Computed values

LDA run on ordered AlP0.5As0.5 (space group P3m1), +0.5% uniaxial strain along [11-20] finished: lowest zone-center optical phonon frequency (negative if imaginary) = 49.02 cm⁻¹, direction-averaged optical dielectric constant = 8.865, directionally averaged long-wavelength refractive index = 2.978
HSE06@PBE run on BiNbO6Sr2 (space group Amm2) finished: calculated direct band gap = 4.730 eV
LAK run on cubic double perovskite Ba2NbO6Y, +2% biaxial strain in the (111) plane finished: ΔE vs. the undeformed cell = 9.614 meV atom⁻¹, half-trace of the in-plane stress tensor (compression negative) = 4.952 GPa
PBE run on CeZn5 (space group P6/mmm) (remark: doubtful) finished: electronic density of states near the Fermi level (within about 0.2 eV) = 0.357 states/eV per atom, spin polarization near E_F = 8.20 %
PBEsol run on Au2CoNiSn4 (space group C2/m), -3% biaxial strain in the (001) plane finished: volume per atom = 18.6 Å³ per atom
rSCAN run on Cu2ScAlO4 (space group P-3m1) finished: formation enthalpy = -2.36 eV per atom
r²SCAN+rVV10 run on WMo3Se8 (space group Pmm2) finished: volume per atom = 20.8 Å³ per atom
PBE run on LiScO2 (space group P3m1), on the lattice of LiAlO2 (remark: without LO-TO splitting) finished: highest Γ-point phonon frequency = 749 cm⁻¹